Within r2SCAN with spin–orbit coupling, CaMg5(CO3)(PO4)3(OH) (P-1) is found to have a SOC-induced valence-band spin splitting of 0.00 meV, a VB spin-splitting coefficient α of 0.00 eV Å, a conduction-electron spin splitting of 0.00 meV and a spin-splitting coefficient α_CB of 0.00 eV Å. Within DFT-r2SCAN, Zr3Ni2AuAl3 (P-62m) is found to have a resistivity × MFP, worst axis of 42.4 ×10⁻¹⁶ Ω m². K2YbP4O12 (I-4) was studied in DFT-r2SCAN, where its average volume of potassium atoms by Bader partitioning equals 18.9 Å³, its average volume of ytterbium atoms by Bader partitioning equals 14.9 Å³, its average volume of phosphorus atoms by Bader partitioning equals 2.9 Å³ and its average volume of oxygen atoms by Bader partitioning equals 16.0 Å³. Cs2SrPuO6 (Fm-3m) was studied in DFT-HSE06, where its computed direct band gap equals 2.47 eV, its bandgap calculated with spin–orbit coupling (SOC) equals 1.92 eV and its computed SOC-corrected minimum direct gap equals 1.96 eV. Within DFT-r2SCAN, Na5PaO5 (C2/m) is found to have a density-of-states mass of conduction electrons of 0.70 mₑ, an effective density of states in the conduction band at 300 K of 1.5e+19 cm⁻³, a spacing of the two lowest CBs of 0.84 eV, an effective mass of holes of 3.1 mₑ, a hole density-of-states effective mass of 4.0 mₑ and an effective valence band density of states (300 K) of 2e+20 cm⁻³. CoRh4ZnGa2 (P4/mmm) was studied in DFT-r2SCAN, where its density ρ equals 10.6 g/cm^3. Pd6Cu2B (Fm-3m) was studied in DFT-r2SCAN (remark: metallic, and in good metals electrons carry most of the heat), where its B/G ratio equals 3.85, its compressional wave velocity equals 4.70 km s⁻¹, its shear wave velocity equals 2.07 km s⁻¹, its average sound velocity equals 2.33 km s⁻¹, its characteristic Debye temperature Θ equals 290 K and its minimum lattice thermal conductivity equals 0.85 W/(m K). Within r2SCAN+rVV10, AgFe2GaTe4 (I-42m) is found to have a B/G ratio of 3.22, a compressional wave velocity of 3.48 km s⁻¹, a shear wave velocity of 1.63 km s⁻¹, an average sound velocity of 1.84 km s⁻¹, a characteristic Debye temperature Θ of 178 K and a minimum lattice thermal conductivity of 0.40 W/(m K).